Calculated properties

At the PBEsol on HSE06 geometries level, a pair made of fluorine replacing carbon and the silicon vacancy (FC–VSi) in 4H-SiC (4H polytype, charge +1, spin 1, on the hexagonal site of Si and the quasi-cubic site of C, about Cs symmetry, nucleus: Si with 4 C at 1.83 to 1.91 Å, 1.83 Å from the atom with the most spin, mean of 2 alike, the higher in isotropic coupling's size of 2 such) shows a net unpaired spin inside the atomic Voronoi polyhedron of 0.008 electrons.
At the PBEsol on HSE06 geometries level, the nitrogen interstitial (N_i) in ordered Hf0.5Zr0.5O2 (space group Pc) (polar orthorhombic phase, Hf and Zr in alternate (001) planes, charge -2, spin 1/2, about C1 symmetry, nucleus: Hf with 7 O at 2.06 to 2.35 Å and 1 N at 2.46 Å, 2.46 Å from the atom with the most spin) (remark: this charge is never the stable one) shows a net unpaired spin inside the atomic Voronoi polyhedron of 0.036 electrons.
At the r2SCAN on HSE06 geometries level, a hafnium–oxygen divacancy (VHf–VO) in hafnon (HfSiO4) (charge -3, spin 1/2, about Cs symmetry, nucleus: Si with 3 O at 1.63 Å, with the most spin) shows a net unpaired spin inside the atomic Voronoi polyhedron of 0.616 electrons.
According to HSE06, C on N's site next to interstitial H in β-Si3N4 (space group P63/m) (charge -1, spin 1/2, on the N site with 3 Si at a mean 1.74 Å, about Cs symmetry, nucleus: Si with 4 N at 1.73 to 1.84 Å, with the most spin, mean of 2 alike) (remark: this charge is never the stable one) has a net unpaired spin inside the atomic Voronoi polyhedron of 0.222 electrons, a l = 0 projected spin population in the atom's PAW sphere of 0.006 electrons, a spin-up minus spin-down p occupation in the atom's PAW sphere of 0.051 electrons and a d-orbital spin population in the atom's PAW sphere of 0.034 electrons.
According to HSE06, a pair made of silicon replacing hafnium and an oxygen interstitial (Si_Hf–O_i) in monoclinic HfO2 (charge +1, spin 1/2, about C1 symmetry, nucleus: Hf with 7 O at 2.05 to 2.21 Å, 2.98 Å from the atom with the most spin) has a net unpaired spin inside the atomic Voronoi polyhedron of 0.002 electrons and a spin-up minus spin-down p occupation in the atom's PAW sphere of 0.001 electrons.
At the PBEsol on HSE06 geometries level, an oxygen interstitial (O_i) in A-La2O3 (charge -1, spin 1/2, about C2h symmetry, nucleus: La with 7 O at 2.27 to 2.80 Å, 4.89 Å from the atom with the most spin, mean of 4 alike) (remark: this charge is never the stable one) shows a net unpaired spin inside the atomic Voronoi polyhedron of 0.001 electrons.
According to DD-PBE0 on HSE06 geometries, copper replacing titanium (CuTi) in anatase TiO2 (space group I4_1/amd) (charge -1, spin 1, about D2d symmetry, nucleus: Cu with 6 O at 1.96 to 1.99 Å, part of the defect and with the most spin) has a net unpaired spin inside the atomic Voronoi polyhedron of 1.045 electrons.
At the DD-PBE0 on HSE06 geometries level, Zn on Si's site next to a vacancy of Si in diamond cubic Si (space group Fd-3m) (charge -2, spin 1, about C3v symmetry, nucleus: Si with 4 Si at 2.35 to 2.37 Å, 2.37 Å from the atom with the most spin, mean of 6 alike) shows a net unpaired spin inside the atomic Voronoi polyhedron of 0.041 electrons.
According to r2SCAN on HSE06 geometries, nitrogen on a lattice site (NGe) in Ge (at the measured lattice, charge 0, spin 1/2, about C3v symmetry, nucleus: Ge with 4 Ge at 2.45 to 2.48 Å, 4.21 Å from the atom with the most spin, mean of 6 alike) (remark: probably depends on the cell's size; sensitive to the k-mesh) has a net unpaired spin inside the atomic Voronoi polyhedron of 0.015 electrons.
According to r2SCAN on HSE06 geometries, the oxygen vacancy (VO) in alpha-quartz SiO2 (space group P3_221) (charge -1, spin 1/2, about C1 symmetry, nucleus: Si with 3 O at 1.67 to 1.70 Å and 1 Si at 2.43 Å, with the most spin) (remark: a lower, rearranged state exists) has a net unpaired spin inside the atomic Voronoi polyhedron of 0.376 electrons.
At the DD-PBE0 on HSE06 geometries level, an oxygen–zirconium divacancy (VO–VZr) in monoclinic ZrO2 (space group P2_1/c) (charge -3, spin 1/2, on the O site with 3 Zr at a mean 2.09 Å, about C1 symmetry, nucleus: Zr with 7 O at 2.06 to 2.28 Å, 3.39 Å from the atom with the most spin) shows a net unpaired spin inside the atomic Voronoi polyhedron of 0.011 electrons.
At the DD-PBE0 on HSE06 geometries level, a silicon interstitial (Si_i) in zinc blende Si0.5Ge0.5 (space group F-43m) (an ordered alloy, charge -1, spin 1/2, about C1 symmetry, nucleus: Si with 4 Ge at 2.38 to 2.40 Å, 5.17 Å from the atom with the most spin, the lower in isotropic coupling's size of 2 such) (remark: the state is in doubt; probably depends on the cell's size) shows a net unpaired spin inside the atomic Voronoi polyhedron of 0.011 electrons.
At the PBEsol on HSE06 geometries level, magnesium replacing tin (MgSn) in rutile SnO2 (charge +1, spin 3/2, about Cs symmetry, nucleus: Sn with 6 O at 2.02 to 2.08 Å, 4.26 Å from the atom with the most spin, mean of 2 alike) (remark: a lower, rearranged state exists; the ground state is unsure; not a gapped ground state in this method) shows a net unpaired spin inside the atomic Voronoi polyhedron of -0.001 electrons.
According to r2SCAN on HSE06 geometries, a pair made of silicon replacing gallium and the indium vacancy (SiGa–VIn) in InGaZnO4 (space group P2/m) (Ga and Zn ordered in rows, charge -1, spin 1/2, on the In site with 6 O at a mean 2.19 Å, about C1 symmetry, nucleus: In with 6 O at 2.13 to 2.23 Å, 5.1 Å from the atom with the most spin) has a net unpaired spin inside the atomic Voronoi polyhedron of 0.000 electrons.